bismuth magnesium telluride (Bi2MgTe4) in R-3m, electrons by r²SCAN+SOC (remark: The undoped crystal's own electrons and holes change the coefficient by 10 μV/K or more up to 10¹⁹ per cm³ at 600 K and up to 10¹⁹ at 900 K, and the second set's often at heavier doping and lower temperature too. Those values hang on the gap, and on giving electrons and holes the same relaxation time. r2SCAN usually makes a gap too narrow. HSE06 gives these bands a gap of 0.32 eV) -> max. power factor/τ (T = 300 K) 3.2 ×10¹⁰ W/(m K² s), max. power factor/τ (T = 600 K) 9.1 ×10¹⁰ W/(m K² s), max. power factor/τ (T = 900 K) 18 ×10¹⁰ W/(m K² s)
ammonium trifluoroberyllate (NH4BeF3) in P21/c, electrons by HSE06+SOC -> max. power factor/τ (T = 300 K) 3.3 ×10¹⁰ W/(m K² s), max. power factor/τ (T = 600 K) 9.5 ×10¹⁰ W/(m K² s), max. power factor/τ (T = 900 K) 17 ×10¹⁰ W/(m K² s)